[r2SCAN+D3(BJ)-ATM] TaNb4 (I4/m): theoretical E_gap = 0.00 eV
[DFT-PBEsol] Mg2SbAs3 (Cmc21, orthorhombic): orientationally averaged effective hole mass (harmonic average) = 0.263 m_e, median optical excitation energy = 2.906 eV
[HISS] CoSrNa2O4 (I-4, tetragonal), (100) slab, 8.5 Å film: electron affinity (EA) = 4.18 eV
[DFT-r2SCAN] Fe3InPb2 (Cmmm): V/N = 20.0 Å³ per atom
[DFT-r2SCAN] Mo2Ta5 (R-3m, rhombohedral), zirconium replacing tantalum (next to 4 Mo and 10 Ta), 20% Zr: unit-cell edge length a = 4.674 Å, cell parameter along the c axis = 19.78 Å, mean dopant–neighbour distance over the 14 closest atoms = 3.057 Å, change in average atomic volume = 3.345 %
[MS1] SnGe (R-3m), Si substituting for Sn (next to 4 Ge), 1 in 16: density of states N(E) averaged over approximately EF ± 0.4 eV = 0.116 states/eV per atom
[DFT-r2SCAN] VZr2S4Te2 (Cm, monoclinic), free-standing 2D crystal, 1 layer (remark: doubtful: it includes the strain energy of another functional's geometry): formation energy per atom = -1.28 eV atom⁻¹
[SevenNet-0 (machine-learned potential)] SrBaSbI (R3m, rhombohedral): V/N = 43.5 Å³ per atom